| Compound | Symmetry | experiment | Functional | Bulk elastic modulus [GPa] |
|---|---|---|---|---|
| Mo2W3Al | Cm | - | PBEsol | 260 |
| Ti6CN2 | P4_2/mnm | - | PBEsol | 212 |
| ordered Ba0.5Sr0.5RuO3 | P6_3/mmc | - | SevenNet-l3i5 (machine-learned potential) | 120 |
| Mg2Al3GaO8 | R-3m | - | HSE06 | 199 |
| ordered Si0.75Ge0.25S2 | P1 | - | PET-MAD-S 1.6+D3(BJ) (machine-learned potential) | 18 |
| BaGaAlSe4 | P4/nbm | - | PET-OMAD-S+D3(BJ) (machine-learned potential) | 33 |
| ZrTaAg | P4/nmm | - | EAM (force field) | 129 |
| Ta3Nb3W | Cm | - | PET-OMAD-S (machine-learned potential) | 174 |
| Be3CuS4 | P-43m | - | PBEsol | 95 |
| InAlPSb | P21/m | - | PBEsol | 46 |
| Sc6Zr3S2O | C2/m | - | MACE-MPA-0 (machine-learned potential) | 85 |
| tetragonal zircon BiVO4 | I41/amd | BiVO4 (C2/c): bulk modulus = 150 GPa | PET-OMat-S+D3(BJ) (machine-learned potential) | 122 |
| Sn2Si3Ge | P21 | - | MACE-MPA-0 (machine-learned potential) | 47 |
| Pt12Ni3Cu | P4/mmm | - | EAM (force field) | 265 |
| α-copper indium selenide | - | bulk modulus = 53.6 GPa (chalcopyrite) | r2SCAN | 61 |
| Sr4MgZnSb3As | Cm | - | MACE-MPA-0+D3(BJ) (machine-learned potential) | 37 |